Calculations on surface-bound Mo(c-C(CH₂CH₂)CHCHCHCH) on Mo (110) with rev-vdW-DF2 (remark: this method missed its lab check) yield a formation energy (against Mo(s), CH4(g) and H2(g)) of 5.91 eV.